Calculated properties

According to HSE06 on r²SCAN geometries, a Zn atom (bonded to 4 O at 1.90 to 2.11 Å) in amorphous oxide with a metal composition of In:Ga:Zn = 1:1:2 (non-defective cell, melt-quench realization 7) (remark: such values missed their lab check; a learned potential made the glass) has a quadrupole coupling C_Q of ⁶⁷Zn of 28.3 MHz.

At the r²SCAN+rVV10//rev-vdW-DF2 level, the reaction NiCp(NO)* → Ni(NO)* + (Cp)* on Ni/Si-terminated NiSi(111) precovered with 2.6 Si per nm² (periodic surface cell of 1.16 square nanometres) (remark: the same calculation in rev-vdW-DF2 missed its lab check on clean surfaces' barriers; the path may rise further; only an estimate, as no saddle converged) shows an energy of the transition state relative to the gas-phase reactant of -1.19 eV.

At the RPBE level, diffusion of titanium in bulk ruthenium (remark: the same calculation in r2SCAN missed its lab check) shows an energy of the substitutional Ti above the most stable state of Ti there of 0.00 eV and an energy of the pair of substitutional Ti and a vacancy on Ru sites above the most stable state of Ti there of 2.60 eV.

According to r²SCAN with half a core hole, an O atom (neighbours Ga at 1.87 Å (which has 4 O), Ga at 1.87 Å (4 O), Zn at 1.97 Å (4 O); 2.53 Å from the defect) at an O vacancy (charge 0; the missing O was bonded to 2 Ga and 1 Zn; nearest metals Ga at 1.4 Å, Ga at 1.6 Å, Zn at 2.3 Å, Ga at 2.8 Å and Ga at 3.2 Å) in a-GaZnO (Ga:Zn = 5:1) (1 eV broadening, energies calibrated against the measured ZnO peak) (remark: such values missed their lab check; a learned potential made the glass) has an onset of the O K-edge absorption (where the cross-section reaches 0.25 Mb) of 533.01 eV, a centroid of the O K-edge absorption (over 528 to 548 eV) of 539.00 eV, a peak energy of the O K-edge absorption (1st of 3 peaks) of 535.6 eV, a peak energy of the O K-edge absorption (2nd of 3 peaks) of 541.7 eV and a peak energy of the O K-edge absorption (3rd of 3 peaks) of 546.1 eV.

According to DFT (r2SCAN), a Ga atom (with a share of the trapped electrons; neighbours O at 1.91, 1.91 and 1.93 Å; nearest metal Zn at 2.56 Å; 1.54 Å from the defect) at an O vacancy (charge 0; the missing O was bonded to 1 Ga and 2 Zn; nearest metals Ga at 1.5 Å, Zn at 1.7 Å, Zn at 2.2 Å, Zn at 3.1 Å and Zn at 3.2 Å) in amorphous oxide with a metal composition of In:Ga:Zn = 1:1:4 (remark: a learned potential made the glass) has a gain of s electrons in the atom's sphere (relative to the same atom without the defect) of 0.10.

According to ωB97M-V//ωB97X-D3(BJ), the protonolysis reaction MoO(CH3O)2Cl2(g) + CH3OH(g) → MoO(CH3O)3Cl(g) + HCl(g) has a Eckart tunneling factor at the highest transition state (100 °C) of 1, a Eckart tunneling factor at the highest transition state (200 °C) of 1, a Eckart tunneling factor at the highest transition state (300 °C) of 1 and a Eckart tunneling factor at the highest transition state (400 °C) of 1.

At the rev-vdW-DF2 level, subsurface O_i in Ti(0001) (most stable subsurface site at depths of 2.15 to 4.3 Å, 1.9 O per nm²) (remark: magnetic, but relaxed without spin) shows a largest displacement of a host atom of 0.11 Å and a strain energy of the host lattice of 0.06 eV.

According to PBEsol ΔSCF on r²SCAN geometries, a Ta atom (bonded to 5 N at 2.17 to 2.27 Å and 1 Ta at 2.85 Å; 2.1 Å from the defect's centre; 4.5 Å into the electrode from the electrode's other outer plane) at an N vacancy (4.4 Å into the electrode from the electrode's outer plane) in a stack of amorphous HfO2 between TaN(001) electrodes with 4.8 more O per nm² (remark: atoms' shifts narrowly missed their lab check; one small model of the interface; the stack has a lower, rebuilt form) has a difference of the Ta 4f binding energy from that of gaseous TaF5 (the solid's counted from the Fermi level, and the gas's from the vacuum level) of -11.72 eV, a core-level Ta 4f binding-energy shift (relative to the mean line inside the electrode without the defect) of -0.33 eV, an initial-state part of the Ta 4f shift (relative to the mean line inside the electrode without the defect) of -0.46 eV and a final-state (screening) part of the Ta 4f shift (relative to the mean line inside the electrode without the defect) of 0.13 eV.

At the DFT (r2SCAN) level, an In vacancy adjacent to substitutional N on the O site in cubic In2O3 (In site type: 6 × O at mean 2.19 Å, spin polarization 0 μB at q = +2 and 1 μB at q = +1) (remark: it has rearranged away from the named sites; one charge is never the lowest (negative U); from an extrapolated curve; such barriers missed their lab check, and real ones can be far lower) shows a classical capture barrier from the configuration-coordinate curves (electron capture at charge +2) of 0.27 eV and a Marcus capture barrier (electron capture at charge +2) of 0.26 eV.

According to a mean-field microkinetic model on optB88-vdW//rev-vdW-DF2 (worse than guessing on published processes), MoSi2 thermal ALD with an ABC sequence of MoF6, Si2Cl6 and H2 on Si-terminated hexagonal MoSi2(10-11) (doses: 10 Pa for 2 s then 100 Pa for 10 s then 100 Pa for 10 s, with 5 s purges) (remark: this model missed its lab check; saturation is unsure, as dense layers rebuild the surface; no growth of MoSi2; that may be false, as this functional puts deposition too far uphill; not yet steady) has a net Mo growth per cycle (200 °C) of 0.00 atoms/nm² and a net Si growth per cycle (200 °C) of -0.065 atoms/nm².

At the RPBE//rev-vdW-DF2 level, the reaction Al(C2H5)3I* → Al(C2H5)3* + I* on Al/Cu-terminated η2-CuAl(001) (axes b < c < a) (remark: this method puts whole depositions too far uphill) shows a reaction energy (each species adsorbed separately) of -0.16 eV.

At the transition-state theory on RPBE with r²SCAN+rVV10's prefactor level, the Ni monomer at an A step (square microfacet) on Cu(111) (remark: the same calculation in r2SCAN+rVV10 missed its lab check on barriers; only a scale, as the barrier is under 3 kT) shows a rate per path of hopping on the terrace (25 °C) of 2.4e+11 s⁻¹, a rate per path of hopping on the terrace (100 °C) of 3.7e+11 s⁻¹, a rate per path of hopping on the terrace (250 °C) of 6.2e+11 s⁻¹ and a rate per path of hopping on the terrace (400 °C) of 8.1e+11 s⁻¹.

According to DFT (PBEsol), Be diffusing along the Rh(111)/TiN(111) CSL interface (Ti termination) (16:13 surface unit cells, twist angle 13.9°, in-plane strain in TiN of -0.4% and -0.4%) (remark: the same calculation in r2SCAN missed its lab check; an idealized interface; metastable, as the host can rebuild around the defect) has a segregation energy from its most stable site in bulk Rh (negative if bound) of -0.09 eV.

According to RPBE, W in place of an interfacial Sc atom in the Al3Sc(111)/Ru(0001) coincidence cell (1 solute per 0.87 nm², 3:13 surface unit cell match, twist angle 16.1°, Ru strain 2.7% and 2.7%) (remark: the same calculation in r2SCAN missed its lab check; an idealized interface, with no sites tried inside the Ru; the conductor would break within itself first) has a Rice-Wang change in the work of separation per solute atom (negative if embrittling) (solute on the Al3Sc fracture surface) of 0.22 eV.

At the DFT (r2SCAN) level, Zn2SnO4 (P4122) with Al on 6.25% of the Zn sites (1.5×10²¹ cm⁻³) (periodic array of neutral dopants, site beside 6 O, at the undoped r2SCAN lattice, site symmetry 2, no spin-orbit coupling) (remark: not checked against measurements) shows a shift of the valence band edge on doping (aligned at the host's cores) of -0.083 eV, a spectral weight kept by the valence band edge of 87 %, a share of the valence band edge on Al of 0.1 %, a shift of the conduction band edge on doping (aligned at the host's cores) of -0.085 eV, a spectral weight kept by the conduction band edge of 100 % and a share of the conduction band edge on Al of 1.0 %.

According to HSE06 on r²SCAN geometries, an O atom (bonded to 2 In and 1 Zn; 2.64 Å from the defect) at an O vacancy with one H 3.4 Å away (charge -1; as H on metal; the missing O was bonded to 2 In, 1 Ga and 1 Zn; the metals nearest to the vacant site are In at 1.9 Å, In at 1.9 Å, In at 2.5 Å, Zn at 2.5 Å and Ga at 3.3 Å) in amorphous oxide with a metal composition of In:Ga:Zn = 3:1:1 (remark: such values missed their lab check; a learned potential made the glass; metals trap two of the electrons, and in HSE06 such forms are almost never as stable as charge +1) has a quadrupole coupling C_Q of ¹⁷O of 4.80 MHz.

At the DFT (r2SCAN) level, dissolved Cd in Nb (space group Im-3m) (remark: this method missed its lab check on differences between solutes) shows an equilibrium activation energy of diffusion by vacancies, from its most stable site of 3.27 eV.

At the DFT (PBEsol) level, the band of the C-H stretch of CH bonded to two C and Mo (one mode per cell) at the reacting site after the step RuCp2 → Ru(C5H5)* + C5H5* on Mo(110) with no preadsorbed species (slab model with a cell area of 1.1 nm²) (remark: the product may have lower forms) shows a mean length of the stretching bonds of 1.092 Å.

According to DFT (r2SCAN), substitutional Sb on the La site in hexagonal La2O3 (total magnetization (μB): 0 for q = +2, 1 for q = +1, metastable minimum for q = +2) (remark: one charge is never the lowest (negative U); the host also self-traps holes; such energies were too low in their lab check) has a vertical emission energy if radiative (hole capture at charge +1) of 0.07 eV and a vertical photoionization energy (hole release from charge +2) of 2.53 eV.

According to HSE06-D3(BJ)//r²SCAN+rVV10, the reaction O-H* + InMe3 → O-InMe2* + CH4 (first ligand exchange) on a-HfO2 surface with an areal OH density of 6.7 × 10¹⁴ cm⁻² (computational cell spanning 1.19 nm^2) (remark: one patch of a glass that a learned potential made) has a calculated gap of the thin slab with its surface states (before the step) of 5.28 eV, a highest occupied level of the slab (before the step, relative to vacuum) of -6.39 eV, a lowest unoccupied level of the slab (before the step, relative to vacuum) of -1.11 eV, a calculated gap of the thin slab with its surface states (at the transition state) of 5.28 eV, a calculated gap of the thin slab with its surface states (after the step, with any gaseous product gone) of 5.23 eV and a highest occupied level of the slab (after the step, with any gaseous product gone, relative to vacuum) of -6.45 eV.

At the DD-RSH-CAM level, the Si interstitial in Ge4SeS3 (space group P-1) (ordered alloy) (remark: a charge may not be stable; a lower state may be missing; a further charge may be stable; this method missed its lab check) shows a highest stable charge of 4 e.

According to r²SCAN with HSE06 band edges, interstitial Mn in HfZrO4 (space group Cmmm) (remark: a lower state may be missing; a further charge may be stable) has a highest stable charge of 4 e and a lowest stable charge of -3 e.

According to ωB97M-V/C-PCM//B3LYP-D4, the aqueous cleavage of the Si-H bond of Si(SiH3)3-H (a cluster model of silicon) by OH⁻ (6 further explicit waters, etchant at 1 mol/L, associative path) (remark: this method missed its lab check) has a Gibbs energy of the reactant complex relative to the separated reactants (25 °C) of 33.1 kJ/mol, a Gibbs energy of the first transition state relative to the separated reactants (Si-O forms, 25 °C) of 54.7 kJ/mol, a Gibbs energy of the intermediate relative to the separated reactants (adduct, 25 °C) of 36.3 kJ/mol, a Gibbs energy of the second transition state relative to the separated reactants (Si-H breaks and H transfer, 25 °C) of 78.2 kJ/mol and a Gibbs energy of the product complex relative to the separated reactants (25 °C) of -50.6 kJ/mol.

At the DFT (r2SCAN) level, a Zn atom (bonded to 3 O at 1.86 to 1.88 Å) in amorphous In-Zn oxide (In:Zn = 1:5) (defect-free, quenched sample 6) (remark: such values missed their lab check; a learned potential made the glass) shows a quadrupole coupling C_Q of ⁶⁷Zn of 55.4 MHz and a field-gradient asymmetry η of 0.17.

At the r²SCAN+rVV10 level, a parallel two-layer stack of MgCl2 on SnS2 during interlayer slip from the AbC AbC state to the AbC BcA state (stacking notation starts at the bottom, capitals mark anions, common in-plane lattice imposed on the layers) (remark: not checked against measurements) shows a sliding barrier (out of AbC BcA stacking) of 11.18 meV per unit cell, a sliding barrier per area (out of AbC BcA stacking) of 0.974 meV/Å², a sliding barrier (out of AbC AbC stacking) of 11.04 meV per unit cell and a peak interlayer shear stress (out of AbC BcA stacking) of 234 MPa.

At the r²SCAN molecular dynamics level, the P recoil in InP (space group F-43m) (PKA bonded to 4 In, 144-atom supercell, T = 0 K, recoil about 3° off [111] and 68° from the direction to a bonded neighbor, impact parameter 2.2 Å with the In atom 4.4 Å ahead) shows a greatest kinetic energy of any other atom (after a recoil of 6.91 eV) of 1.9 eV, a greatest kinetic energy of any other atom (after a recoil of 8.29 eV) of 2.1 eV, a greatest kinetic energy of any other atom (after a recoil of 9.09 eV) of 0.5 eV and a greatest kinetic energy of any other atom (after a recoil of 9.95 eV) of 0.5 eV.

At the PBEsol on r²SCAN geometries level, Mg diffusing by the vacancy mechanism in MoC (space group P-6m2) (Mo-site species + V_Mo pair, chemical-potential range cut off by elemental precipitation or spontaneous vacancies, stability against other compounds not imposed) (remark: the same calculation in r2SCAN missed its lab check; diffusion in real samples may be far faster) shows an activation energy of diffusion with equilibrium vacancies (Mo-rich) of 8.76 eV and an activation energy of diffusion with equilibrium vacancies (C-rich) of 8.31 eV.

According to DFT (r2SCAN), a V_O–F complex near the SiO2/polar Al0.25Ga0.75N interface (interface 1, a-SiO2 on the metal face of Al0.25Ga0.75N(0001), 1.0 Å into the SiO2) (remark: one site in one model; includes a wider rearrangement of the stack; not checked against measurements) has a binding energy (positive if bound) relative to interstitial F 4.1 Å into the amorphous SiO2 (Fermi level at the VBM of Al0.25Ga0.75N) of 3.04 eV and a binding energy (positive if bound) relative to interstitial F 4.1 Å into the amorphous SiO2 (Fermi level at mid-gap of Al0.25Ga0.75N) of 3.53 eV.

At the DFT (r2SCAN) level, migration of the Zr interstitial in cubic Sc2O3 (space group Ia-3) (path: the lowest for long-range travel, charge +4) (remark: not checked against measurements) shows a migration barrier of 2.69 eV, a migration volume (positive if pressure raises the barrier) of 8.2 Å³, a slope of the migration barrier with tensile biaxial strain in the (001) plane (minimum over orientations) of -194 meV/%, a slope of the migration barrier with tensile biaxial strain in the (001) plane (maximum over orientations) of -51 meV/%, a slope of the migration barrier with tensile strain under uniaxial stress along [110] (minimum over orientations) of -88 meV/% and a slope of the migration barrier with tensile strain under uniaxial stress along [110] (maximum over orientations) of 2 meV/%.

According to r²SCAN+rVV10, OH on the α-cristobalite SiO2(101) facet with 4.9 Cl atoms per nm² (molecular adsorption, coverage 0.61 nm⁻²) (remark: at best metastable, as a reacted form is lower in r2SCAN+rVV10) has a net Bader charge on the adsorbate of -0.42 e, a vacuum level shift on adsorption of -0.17 eV and a magnitude of the adsorbate's Hirshfeld spin moment of 0.50 μB.

According to RPBE//r²SCAN+rVV10, the removal of one surface atom as NH3(g) on β-Si3N4(0001) surface with OH and NH densities of 6.0 and 6.0 per nm², after 1.3 HCl per nm² were adsorbed (in-plane supercell area: 1.50 nm2) (remark: not checked against measurements; a rebuilt layer, which a real surface needn't reach; an upper bound; the starting surface has a lower form) has a removal energy (at the easiest site found, with any ligands taken from the surface) of 2.69 eV.

According to r²SCAN+rVV10, one Zr atom on free-standing monolayer 1H-MoSe2 with two neighbouring empty Se columns (remark: this method missed its lab check) has an energy relative to the free atom (at the transition state for passing through) of -5.92 eV, an energy relative to bulk Zr (at the transition state for passing through) of 0.04 eV and an energy relative to an adatom on the pristine sheet (at the transition state for passing through) of -3.54 eV.